DFT results

When the reaction [C6H5N]H* + MoCp2H2 → [C6H5N]MoH(C5H5)2* + H2 (MoCp2H2 = bis(cyclopentadienyl)dihydridomolybdenum) at a full inhibitor layer of aniline (bound by aniline → C6H6N* + ½ H2; 4.5 per nm²), less one molecule per cell, on clean TiN(100) surface (supercell area of 1.78 nm²) is calculated with rev-vdW-DF2//r2SCAN+rVV10 (remark: not checked against measurements; other bonds change too), the final-state energy with products adsorbed, relative to reactants at infinite separation is 1.46 eV and the net reaction energy with reactants and products at infinite separation is 1.39 eV.

When the gas-phase ion-pair formation e⁻ + SiH3(OSiMe3) → SiH2(OSiMe3)⁺ + H⁻ + e⁻ is calculated with r2SCAN-D4//ωB97X-D3(BJ) (remark: not checked against measurements), the 0 K thermochemical threshold energy is 9.88 eV.

We ran r2SCAN (VASP) on interstitial Pt at the extrinsic stacking fault on (111) in Si (space group Fd-3m) (charge 0, relative to its lowest site in the bulk) (remark: not checked against measurements) and found that its site energy ΔE for 6-fold Si coordination, 0.0 Å from the central plane of the planar defect is -0.020 eV, its site energy ΔE for 6-fold Si coordination, 1.7 Å from the central plane of the planar defect is -0.213 eV, its site energy ΔE for 6-fold Si coordination, 3.1 Å from the central plane of the planar defect is -0.193 eV and its site energy ΔE for 6-fold Si coordination, 12.6 Å from the central plane of the planar defect is 0.001 eV.

We ran a collision-limit estimate on r2SCAN-D4//PBE0-D3(BJ) on the gas-phase reaction V(CF3)Cl3 → VCl3 + CF3 (remark: not checked against measurements) and found that its upper limit of log10 k∞ (k∞ in s⁻¹) at 200 °C is -0.2, its upper limit of log10 k∞ (k∞ in s⁻¹) at 300 °C is 3.2 and its upper limit of log10 k∞ (k∞ in s⁻¹) at 400 °C is 5.5.

When an O atom (bonded to 1 In, 1 Ga and 1 Zn; 3.08 Å from the defect) at an O vacancy holding one H (charge +1; as H on metal; the missing O was bonded to 1 In, 1 Ga and 2 Zn; nearest metals Ga at 1.9 Å, In at 2.2 Å, Zn at 2.3 Å, Zn at 2.5 Å and Zn at 3.6 Å) in a-InGaZnO4 (cooling rate 270 K/ps) is calculated with LAK on r2SCAN geometries (remark: such values missed their lab check; a learned potential made the glass; includes a lasting rearrangement of the glass; the sign means little, as η is near 1), the ¹⁷O C_Q is 3.44 MHz.

When an F atom (bonded to Al of the surface) of adsorbed atomic F on bare Al(111) (coverage 0.91 per nm²) is calculated with r2SCAN on r2SCAN+rVV10 geometries, the ground-state QTAIM charge of F is -0.89 e, the Bader charge on F in the core-hole state, including the charge of the hole is -0.08 e and the screening electrons gained by the adsorbate with the core hole (Bader count, which overstates charge transfer) is 0.20.

When polar orthorhombic (Pca21) HfO2 with La on 6.25% of the cation sites, Ce on 3.12% of the cation sites and compensating vacancies on 1.56% of the O sites (stress-free, one quasi-random Hf29La2CeO63 cell, single domain, axis 1 the long one and 3 along the polarization as counted from fluorite) is calculated with DFT-PBEsol (remark: not checked against measurements), the e33 is -1.40 C m⁻², the e31 is -1.30 C m⁻², the e32 is -1.31 C m⁻², the e15 is -0.20 C m⁻² and the e24 is 0.65 C m⁻².

When an isolated neutral Zr–Mo atom pair (lowest-lying state found, central collision (b = 0), energy in the centre-of-mass frame) is calculated with scalar-relativistic ωB97M-V (remark: not checked against measurements), the distance of closest approach r_0 at E = 1 eV is 1.706 Å, the distance of closest approach r_0 at E = 3 eV is 1.640 Å, the distance of closest approach r_0 at E = 10 eV is 1.510 Å, the distance of closest approach r_0 at E = 30 eV is 1.343 Å, the distance of closest approach r_0 at E = 100 eV is 1.119 Å and the distance of closest approach r_0 at E = 300 eV is 0.904 Å.